The reaction Si-O + HBr → Si-Br + H-O of one molecule with one Si-O bond in a-SiO2 (normal density, bond-switching model) (single 1.62 Å bond picked for low TS energy, attacked Si 4-fold coordinated by O, leaving O 2-fold coordinated by Si, bond angle at that O 122°) was studied in r2SCAN+rVV10 (remark: barely checked against measurements; the glass is a bond-switching model; probably about 0.2 eV too low, to judge by coupled cluster on molecules; the attacked bond doesn't fully break), where its TS energy (relative to the isolated molecule and bare glass) equals 0.58 eV and its activation barrier ΔE‡ referenced to the molecule's most stable precursor state at the bond equals 0.44 eV.
Within rev-vdW-DF2//r2SCAN+rVV10, the reaction C3H8(g) → CH(CH3)2* + H* (dissociative adsorption; CH(CH3)2 goes to the In adatom and H to the In rest atom) at an adatom and the nearest rest atom (bare In and bare In) on clean InN(0001)-2×2 with In adatoms (1.30 nm² cell) (remark: r2SCAN+rVV10 missed its lab check on barriers; its electronic state is in doubt; the path was followed in a higher electronic state) is found to have an E_TS − E(separated reactants) of 1.38 eV.
Within r2SCAN+rVV10, the reaction B-C + CH3OH → B-OCH3 + H-C of one molecule with one B-C bond in a-SiBCN containing 8 at.% H (Si28B24N54C8H10 cell) (3 typical bonds, averaged) (remark: barely checked against measurements; the glass is a bond-switching model; this glass's gap and easiest reactions may be those of defects; probably about 0.2 eV too low, to judge by coupled cluster on molecules; many such bonds gave no path) is found to have a TS energy (relative to the isolated molecule and bare glass) of 1.79 eV.
Within r2SCAN+rVV10, the reaction Si-H + HBr → Si-Br + H2 of one molecule with one Si-H bond in hydrogenated amorphous silicon, with 10% H (modelled as H12Si108) (at one 1.5 Å bond picked as typical, with the attacked Si bonded to H at 1.50, Si at 2.33, Si at 2.35 and Si at 2.48 Å, and the leaving H to 1 Si) (remark: barely checked against measurements; a learned potential made the glass; some cells of the glass have a lower form; probably about 0.2 eV too low, to judge by coupled cluster on molecules) is found to have a TS energy (relative to the isolated molecule and bare glass) of 1.19 eV.
Within RPBE//r2SCAN+rVV10, the ligand transfer F* + TiCl4 → Cl* + TiFCl3, which hands Cl to a top Y atom (originally bonded to 3 O and 3 F) on fluorinated bixbyite Y2O3(111), F areal density 3.1 × 10¹⁴ cm⁻² (1.94 nm^2 surface supercell) (remark: r2SCAN+rVV10 missed its lab check on barriers; the saddle covers only part of the step) is found to have an E_TS − E_separated reactants of 0.23 eV.
The reaction Ge-Se + HF → Ge-F + H-Se of one molecule with one Ge-Se bond in vitreous GeSe (for one 2.4 Å Ge–Se bond selected for low product energy, attacked Ge coordinated by 4 Se, leaving Se by 2 Ge, Ge–Se–Ge angle 94°) was studied in PBE0-D3(BJ) on r2SCAN+rVV10 geometries (remark: barely checked against measurements; a learned potential made the glass; other bonds change too; probably about 0.2 eV too low, to judge by coupled cluster on molecules), where its TS energy (relative to the isolated molecule and bare glass) equals 0.79 eV and its activation barrier ΔE‡ referenced to the molecule's most stable precursor state at the bond equals 0.90 eV.
The reaction Si-O + HCl → Si-Cl + H-O of one molecule with one Si-O bond in amorphous SiOₓ with x = 1.75 (modelled as Si40O70) (at one 1.65 Å bond picked for a low transition state, with the attacked Si bonded to 3 O and 1 Si, and the leaving O to 2 Si at an angle of 135° to the bond) was studied in r2SCAN on r2SCAN+rVV10 geometries (remark: barely checked against measurements; the glass is a bond-switching model; probably about 0.2 eV too low, to judge by coupled cluster on molecules), where its TS energy (relative to the isolated molecule and bare glass) equals 0.53 eV and its activation barrier ΔE‡ referenced to the molecule's most stable precursor state at the bond equals 0.58 eV.
Within PBE0-D3(BJ) on r2SCAN+rVV10 geometries, the reaction Ge-Se + HCl → Ge-Cl + H-Se of one molecule with one Ge-Se bond in amorphous GeSe2 (at one 2.4 Å bond picked for a low product, with the attacked Ge bonded to 4 Se, and the leaving Se to 2 Ge at an angle of 79° to the bond) (remark: barely checked against measurements; a learned potential made the glass; probably about 0.2 eV too low, to judge by coupled cluster on molecules; the highest of 3 saddles) is found to have a TS energy (relative to the isolated molecule and bare glass) of 0.52 eV and an activation barrier ΔE‡ referenced to the molecule's most stable precursor state at the bond of 0.96 eV.
The etch step (*Si)SiH2Cl + HF(g) + H2O(g) → *SiH + H2O(g) + SiH2ClF(g) (HF breaking the last Si-Si back bond, with H2O as the proton's relay) on H-terminated Si(111) (one H per surface Si atom) (supercell cross-section 1.15 nm²) was studied in HSE06-D3(BJ)//r2SCAN+rVV10 with a ωB97M-V cluster correction (remark: r2SCAN+rVV10 missed its lab check on barriers), where its energy of the transition state with respect to the infinitely separated reactants equals 0.51 eV.
The reaction Si-O + H2S → Si-SH + H-O of one molecule with one Si-O bond in amorphous silicon oxyfluoride (SiOF) whose F atomic fraction is 7% (represented by Si36F8O68) (3 typical bonds, averaged) was studied in rev-vdW-DF2 on r2SCAN+rVV10 geometries (remark: barely checked against measurements; the glass is a bond-switching model; probably about 0.2 eV too low, to judge by coupled cluster on molecules; at some sites the attacked bond doesn't fully break), where its TS energy (relative to the isolated molecule and bare glass) equals 2.00 eV and its activation barrier ΔE‡ referenced to the molecule's most stable precursor state at the bond equals 2.15 eV.
Within r2SCAN+rVV10, the reaction B-O + CH3OH → B-OCH3 + H-O of one molecule with one B-O bond in Si28B6P4O75 model of BPSG with three B and two P for every 14 Si (at a representative 1.36 Å B–O bond, attacked B coordinated by 3 O, leaving O by 1 B and 1 Si, B–O–Si angle 124°) (remark: barely checked against measurements; the glass is a bond-switching model; probably about 0.2 eV too low, to judge by coupled cluster on molecules) is found to have a TS energy (relative to the isolated molecule and bare glass) of 1.23 eV and an activation barrier ΔE‡ referenced to the molecule's most stable precursor state at the bond of 1.90 eV.
Within PBE0-D3(BJ) on r2SCAN+rVV10 geometries, the reaction Si-O + NH3 → Si-NH2 + H-O of one molecule with one Si-O bond in amorphous SiOₓ with x = 1.5 (modelled as Si44O66) (at one 1.63 Å bond picked for a low product, with the attacked Si bonded to 4 O, and the leaving O to 2 Si at an angle of 153° to the bond) (remark: barely checked against measurements; the glass is a bond-switching model; probably about 0.2 eV too low, to judge by coupled cluster on molecules) is found to have a TS energy (relative to the isolated molecule and bare glass) of 0.88 eV and an activation barrier ΔE‡ referenced to the molecule's most stable precursor state at the bond of 1.24 eV.
Within r2SCAN on r2SCAN+rVV10 geometries, the reaction Al-O + H2O → Al-OH + H-O of one molecule with one Al-O bond in vitreous LaAlO3 (3 typical bonds, averaged) (remark: barely checked against measurements; a learned potential made the glass; probably about 0.2 eV too low, to judge by coupled cluster on molecules; the search is unsure in glasses with a metal; many such bonds gave no path; at some sites the attacked bond doesn't fully break) is found to have a TS energy (relative to the isolated molecule and bare glass) of 1.33 eV.
Within r2SCAN on r2SCAN+rVV10 geometries, the reaction Al-O + H2 → Al-H + H-O of one molecule with one Al-O bond in vitreous Zr2Al2O7 (one site chosen for a low-lying TS, bond length 1.86 Å, attacked Al neighbors: 5 O, leaving O neighbors: 2 Al + 2 Zr, angles to the bond: 90°, 132°, 140°) (remark: barely checked against measurements; a learned potential made the glass; probably about 0.2 eV too low, to judge by coupled cluster on molecules; the search is unsure in glasses with a metal) is found to have a TS energy (relative to the isolated molecule and bare glass) of 1.38 eV and an activation barrier ΔE‡ referenced to the molecule's most stable precursor state at the bond of 0.33 eV.
Within r2SCAN+rVV10, the reaction Si-N + HBr → Si-Br + H-N of one molecule with one Si-N bond in silicon-rich hydrogenated amorphous silicon nitride (SiN:H) with 13% H (modelled as Si52N56H16) (at one 1.75 Å bond picked as typical, with the attacked Si bonded to 1 H and 3 N, and the leaving N to 3 Si at angles of 108° and 133° to the bond) (remark: barely checked against measurements; the glass is a bond-switching model; probably about 0.2 eV too low, to judge by coupled cluster on molecules; the highest of 2 saddles) is found to have a TS energy (relative to the isolated molecule and bare glass) of 2.26 eV and an activation barrier ΔE‡ referenced to the molecule's most stable precursor state at the bond of 0.50 eV.
The etch step (*NH)2(*O)SiF + HCl(g) → (*NH)(*O)SiClF + *NH2 (HCl breaking the Si-N back bond) on amorphous Si2N2O with 1.7 NH2, 3.4 OH and 3.4 NH per nm² (at the Si that starts bonded to F at 1.59, O at 1.64, N at 1.69 and N at 1.71 Å, whose 1.71 Å bond breaks, 1.18 nm² cell) was studied in RPBE//r2SCAN+rVV10 (remark: r2SCAN+rVV10 missed its lab check on barriers; a higher saddle may lie on the way; its edge-sharing tetrahedra may be unusually reactive; one patch of a glass that a learned potential made; one site of one small amorphous model; the saddle covers only a later part of the step; the surface is metastable, as it has a lower form), where its energy of the transition state with respect to the infinitely separated reactants equals 0.61 eV.